First-principles data

Calculations on the etch step (*Ge)2(*GeH)GeF + H2O(g) → (*Ge)(*GeH)GeF(OH) + *GeH (H2O breaking the Ge-Ge back bond) on H/Ge(100)-(2×1) with H-Ge-Ge-H dimers (1.28 nm² surface cell) with HSE06-D3(BJ)//r2SCAN+rVV10 (remark: not checked against measurements) yield a reactant adsorption energy (negative if bound) of -0.41 eV and a reaction energy from separated reactants to product of 0.48 eV.
With DFT-HSE06, we obtain for V_O in amorphous In-Ga-Zn-O (In:Ga:Zn = 1:1:2 at. ratio) (average over 5 sites, each O site surrounded by 2 Ga + 1 Zn) (remark: a learned potential made the glass; probably too shallow; leaves out levels buried in the valence band; some of its traps are shallow in r2SCAN, and may ionise in a larger cell) a position of the filled Kohn-Sham defect state relative to the CBM, q = 0 of -1.75 eV.
With DFT-r2SCAN, we obtain for a Ga atom (bonded to 4 O; 3.99 Å from the defect) at an O vacancy (charge +2; the missing O was bonded to 2 In and 1 Ga; nearest metals In at 2.3 Å, Ga at 2.9 Å, In at 3.0 Å, Ga at 3.7 Å and Ga at 3.8 Å) in amorphous InGaZnO4 (remark: not checked against measurements; a learned potential made the glass; without the cell's charged background, about 0.2 eV higher per unit of positive charge; with the core hole its sign may differ) an initial-state Ga 1s binding energy relative to the average for gallium in the defect-free film of -0.21 eV and an initial-state Ga 1s core-level binding energy shift relative to the same atom in the defect-free structure of 0.26 eV.
With RPBE//rev-vdW-DF2, we obtain for MoO(NH)Cl3* dissociation to MoONCl3* and H* on the Mo/N termination of β-Mo2N(001) (remark: a much lower path may exist) an ETS − EIS, with the adsorbed reactant as initial state of 2.04 eV.
With PBEsol on r2SCAN+rVV10 geometries, we obtain for bulk tetragonal (P42/nmc) HfO2 (clamped to the polar phase's lattice in its (100) plane, pseudocubic indices, fourfold axis in the plane along the polar phase's long axis) (remark: not checked against measurements) a calculated band gap Eg of 4.57 eV.
Calculations on dissociative electron attachment to gas-phase RhH(CO) producing RhH⁻ and CO with CCSD(T)//ωB97X-D3(BJ) (remark: not checked against measurements; some of this molecule's thresholds have a large triples correction; spin-contaminated) yield an Eth (thermochemical, 0 K) of 1.19 eV.
Calculations on the surface reaction between Al(CH3)3* and MoOCl3* giving Al(CH3)3Cl* and MoOCl2* on molybdenum (110) with r2SCAN+rVV10//rev-vdW-DF2 (remark: the same calculation in rev-vdW-DF2 missed its lab check; only an estimate, as no saddle converged) yield a transition-state energy relative to the separately adsorbed reactants of 1.18 eV.
With LAK + Boltzmann transport with a constant relaxation time, we obtain for CsCl-type LuZn (DFT-r2SCAN optimised crystal structure) (remark: the same calculation in r2SCAN missed its lab check on Hall coefficients for a constant mean free path; the mean Hall coefficient's sign depends on the scattering that is assumed) an ordinary Hall coefficient for ωcτ ≪ 1 at 295 K (RH < 0 for electrons) of 0.821 ×10⁻¹⁰ m³/C.